First-principles data

amorphous HfO2 with 6.7 OH per nm², C atom (in C6H16HfN2; bonded to 3 H and N; one of 2 alike) of the adsorbed product of the step O-H* + O-Hf(NEtMe)3* → (O)2Hf(NEtMe)2* + HNEtMe (earlier: Hf(NEtMe)4 binds at O-H and loses NEtMe as HNEtMe), coverage 0.84 per nm²; HSE06 ΔSCF on r2SCAN+rVV10 geometries (remark: not checked against measurements; one small patch, and a learned potential made the glass; the product may have lower forms); core-level C 1s binding-energy shift relative to C bonded to 3 H and N in gaseous Hf(NEtMe)4, a mean over 4 such atoms: -0.93 eV
titanium diboride in P6/mmm, bismuth at the boron position; RPBE on r2SCAN geometries (remark: not checked against measurements; may not be converged with the cell's size); Bi impurity formation energy, referenced to bulk Bi and bulk B: 11.98 eV
Si-N bond breaking by aqueous N(CH₃)₄⁺/OH⁻ etchant in the Si nitride model cluster Si(OH)₃-NHSi(OH)₃, 3 additional explicit water molecules, 1 M preassociated etchant, associative pathway; ωB97M-V/C-PCM//B3LYP-D4 (remark: this method missed its lab check; ωB97M-V's Si-N barriers are far below those from measured etch rates); ΔG‡ at 25 °C (maximum rise in G from the reactants or any prior minimum): 54.7 kJ/mol; log₁₀(k_TST/s⁻¹) per bond (25 °C, [preassociated etchant] = 1 M): 3.2
β-Ga2O3 (C2/m) with Ta on 2.5% of the Ga sites (9.5×10²⁰ cm⁻³), periodic array of neutral dopants, site beside 6 O, at the undoped r2SCAN lattice, site symmetry m, no spin-orbit coupling; TASK on r2SCAN geometries (remark: not checked against measurements); εF − εc: 0.945 eV
surface reaction NH₃(ads) + Cl(ads) → NH₂(ads) + HCl(ads) on Ru(0001) bearing 5.9 preadsorbed Cl per nm², in-plane cell area 1.02 nm²; RPBE//rev-vdW-DF2; activation energy relative to the separately adsorbed reactants: 2.18 eV; reverse activation barrier from the separately adsorbed products: 0.67 eV
Mg/Sn co-doped zinc-blende AlN (8.33% Mg and 8.33% Sn, as fractions of cation sites), zero external stress, random alloy modelled by one Al₄₀Mg₄Sn₄N₄₈ SQS; r2SCAN+rVV10; effective coordination number of aluminum: 4.0; average first-shell bond length of Al: 1.896 Å; effective coordination number of tin: 4.0; average first-shell bond length of Sn: 2.046 Å; effective coordination number of magnesium: 4.0; average first-shell bond length of Mg: 2.044 Å
zinc blende gallium phosphide in F4̄3m, tin at the phosphorus position, charge 0, spin 1/2, about C1 symmetry, nucleus: P with 4 Ga at 2.34 to 2.37 Å, 3.91 Å from the atom with the most spin; HSE06 (remark: the isotropic part lacks core polarization); ³¹P A-tensor principal component of least magnitude: 19.5 MHz; ³¹P A-tensor principal component of second-largest magnitude: 21.9 MHz; strongest principal phosphorus-31 hyperfine coupling: 88.2 MHz
zinc oxide in P6₃mc, Cu_i at the mixed-type threading dislocation (b = a+c), 1/3⟨11-23⟩ dislocation on (11̄00), line parallel to [0001], energetically preferred core among those found, defect–defect distance along the line 10.4 Å; r2SCAN; distance between copper and its closest atom in the bulk, charge +1: 1.80 Å; net charge on the copper atom from Löwdin population analysis, for the bulk defect with total charge +1: 0.62 e
tetragonal rutile tin dioxide, rhenium at the tin position, charge +2, spin 1/2, about D2h symmetry, nucleus: Sn with 6 O at 2.04 to 2.17 Å, 3.76 Å from the atom with the most spin, mean of 4 alike; PBEsol on HSE06 geometries (remark: the isotropic part lacks core polarization); isotropic ¹¹⁹Sn hyperfine coupling constant A_iso: -86.3 MHz; ¹¹⁹Sn dipolar hyperfine coupling T (A∥ = a_iso + 2T): -5.52 MHz
elementary step HCOOH* → COOH* + H* on Mo(321) precovered with 2.4 cyclopentadienyl groups per nm², in-plane cell area 1.67 nm²; optB88-vdW//rev-vdW-DF2 (remark: not checked against measurements; the layer has a lower arrangement that the search missed); ΔE_rxn (species adsorbed separately): -0.21 eV
SiMe3Cl adsorbed on fluorinated anatase TiO2(001), with 4.7 terminal F per nm², coverage 0.78 per nm², intact; r2SCAN+rVV10 (remark: the real surface's reconstruction is left out; at best metastable, as a reacted form is lower in r2SCAN+rVV10); closest bonding distance of adsorbate Cl to surface Ti: 2.60 Å; largest change in Si-Cl bond length on adsorption: 0.060 Å
molybdenum disilicide in I4/mmm, Ir solute, rich limits from the elemental reference phases or the onset of spontaneous vacancy formation, neglecting secondary compound phases; r2SCAN (remark: this method missed its lab check; may not be converged with the cell's size; this route is in doubt); equilibrium activation energy Q for diffusion via Mo vacancies in the Mo-rich limit, measured from its lowest-energy site: 9.90 eV; equilibrium Ea for Si-vacancy-assisted diffusion from the ground-state site, Mo-rich: 2.91 eV; equilibrium Ea for Mo-vacancy-assisted diffusion from the ground-state site, Si-rich: 8.49 eV; equilibrium activation energy Q for diffusion via Si vacancies in the Si-rich limit, measured from its lowest-energy site: 5.73 eV
gas-phase oxidative addition Pt(acac)2 + CH3OH → PtH(CH3O)(acac)2, acac: acetylacetonate; ωB97M-V//ωB97X-D3(BJ) (remark: this method missed its lab check on activation energies); activation enthalpy at 298 K relative to the separated reactants on the singlet surface: 194.7 kJ/mol
hydroxylated (1̄11) face of monoclinic-phase ZrO₂ bearing 4.5 bridging OH groups per square nanometer, F atom (in CF; bonded to C) of reacted CF2 (split into CHFO (with OH from the slab, on Zr) and F (on Zr)), areal coverage of 0.75 per square nanometer; r2SCAN on r2SCAN+rVV10 geometries (remark: other products may be lower; less sure, as electrons probably drifted into a level that the hole pulls down); F Bader charge (core-hole state, incl. hole charge): 0.04 e; ΔN_Bader of the adsorbate (core-hole state minus ground state, overestimates charge transfer): 0.43
low quartz (silica), fluorine interstitial, total spin moment of 0 μB in the +1 charge state and 1 μB in the 0 charge state, with a metastable structure in the +1 charge state; DD-r2SCAN (remark: the same atoms are lower as another defect; such values missed their lab check); Franck–Condon relaxation energy in charge state 0 after a vertical transition from charge state +1: 6.20 eV
uncoated GaN(101̄0) substrate, ordered monolayer of the carboxylic acid C13H10O2 (R-COOH → RCOO* + H*, R = biphenyl-4-yl, H* on a surface anion), 1-molecule cell, 3.04 molecules/nm²; rev-vdW-DF2 (remark: not checked against measurements); monolayer formation energy per molecule from the uncoated substrate and the vapor (negative values favorable): -4.08 eV; areal reaction energy ΔE/A (uncoated surface and gas as reference, ΔE < 0 favorable): -12.4 eV/nm²
gaseous Co(allyl)(CO)3, name: (allyl)tricarbonylcobalt; binary-encounter-Bethe (BEB) theory on G0W0 levels//ωB97X-D3(BJ) (remark: not checked against measurements); total electron-impact ionization cross section at 8 eV: 0.0270 Å²; total electron-impact ionization cross section at 10 eV: 0.442 Å²; total electron-impact ionization cross section at 12 eV: 1.12 Å²; total electron-impact ionization cross section at 15 eV: 2.38 Å²; total electron-impact ionization cross section at 20 eV: 6.02 Å²; total electron-impact ionization cross section at 30 eV: 12.3 Å²
Zn₄SeS₃ in P4̄3m, argon interstitial, ordered alloy; HSE06 (remark: the carriers may be the host's own; a lower state may be missing; a further charge may be stable; this method missed its lab check); maximum stable charge state: 2 e; lowest charge state that is stable: 0.00 e
amorphous InGaZnO4 with 6.9 OH per nm², band of the Zn-O stretch of O bonded to two Ga and two Zn (mixed with the Zn-C stretch of CH2 bonded to C and Zn; one mode per cell) at the reacting site after the step O-H* + ZnEt2 → O-ZnEt* + C2H6, 1.2 nm² cell; r2SCAN+rVV10 (remark: one small patch, and a learned potential made the glass; noisy force constants; the product may have lower forms); Cartesian interatomic force constant along the bond: 8.3 eV/Å²; assigned motion's contribution to the vibrational band: 25 %
substitutional Co at the Ni site of the Σ5 (210)[001] symmetric tilt grain boundary in CsCl-type NiAl, 1 solute atom per 0.73 nm²; PBEsol (remark: not checked against measurements); Rice-Wang change in work of separation per solute atom, solute at its most stable site on either fracture surface (negative if embrittling): 0.05 eV
amorphous Ga-Zn-O with Ga:Zn = 2:1, O atom (bonded to 2 Ga and 1 Zn; to 3 Ga and 1 Zn without the defect; 3.01 Å from the defect) at interstitial H (charge +1; as a hydroxyl; nearest metals Zn at 2.4 Å, Zn at 2.5 Å, Ga at 2.6 Å, Zn at 2.7 Å and Ga at 3.0 Å); r2SCAN (remark: not checked against measurements; a learned potential made the glass; includes a lasting rearrangement of the glass; without the cell's charged background, about 0.2 eV higher per unit of positive charge; with the core hole its sign may differ); ΔEB(O 1s, initial state) with respect to the pristine-film O average: -0.04 eV; O 1s BE shift (initial state only, same atom, defective minus pristine): -0.48 eV
gaseous Mg(iPr)2, name: diisopropylmagnesium; ωB97X-D3(BJ); Hirshfeld partial charge on magnesium: 0.64 e; Hirshfeld charge on each isopropyl ligand: -0.32 e
tungsten in Pm3̄n, A15, tension ∥ [100], all other σij = 0; r2SCAN (remark: past the first instability in r2SCAN); E_strain at tensile strain ε = 15%: 411.4 meV/atom; E_strain at tensile strain ε = 17.5%: 514.9 meV/atom; E_strain at tensile strain ε = 20%: 622.1 meV/atom; E_strain at tensile strain ε = 22.5%: 731.5 meV/atom; E_strain at tensile strain ε = 25%: 842.3 meV/atom; E_strain at tensile strain ε = 27.5%: 953.6 meV/atom
amorphous In-Ga-O with In:Ga = 3:1, In atom (bonded to 5 O; 2.55 Å from the defect) at interstitial H (charge -1; as a hydroxyl; nearest metals Ga at 2.4 Å, In at 2.4 Å, In at 2.5 Å, In at 2.7 Å and In at 3.5 Å); HSE06 on r2SCAN geometries (remark: such values missed their lab check, which had only other elements; a learned potential made the glass; metals trap two of the electrons, and in HSE06 such forms are almost never as stable as charge +1; includes a lasting rearrangement of the glass); ¹¹⁵In quadrupolar coupling constant C_Q: -137 MHz